Calculated properties

a-Al₂O₃-coated a-In₃GaZn₂O₈, O vacancy with added 2 H (charge +4; 2.3 Å into the amorphous In3GaZn2O8 from the interface; nearest its centre are In at 1.6 Å, O at 2.1 Å and O at 2.1 Å) in a stack / PBEsol on HSE06 geometries (remark: atoms' shifts narrowly missed their lab check; one small model of the interface; includes a wider rearrangement of the stack; an unsure alignment; the passivant doesn't stay bonded at the defect; the defect has rebonded away from its first site) / defect-induced initial-state Ga 2p CLS of a single atom at 3.8 Å from the centre of the defect 0.60 eV / defect-induced initial-state Al 2p CLS of a single atom at 4.1 Å from the centre of the defect 0.93 eV / defect-induced initial-state Al 2p CLS of a single atom at 4.3 Å from the centre of the defect 0.48 eV / defect-induced initial-state O 1s CLS of a single atom at 4.5 Å from the centre of the defect 0.66 eV / defect-induced initial-state In 3d CLS of a single atom at 4.5 Å from the centre of the defect 0.59 eV / defect-induced initial-state O 1s CLS of a single atom at 4.7 Å from the centre of the defect 0.54 eV